Calculated properties

We ran r2SCAN+rVV10 with HSE06 band edges on the tetragonal CuGaTe2(110)/orthorhombic AgCuS(110) heterointerface, lattice match 2 and found that its Ev(CuGaTe2) - Ev(AgCuS) is 0.105 eV and its Ec(CuGaTe2) - Ec(AgCuS) is 0.176 eV.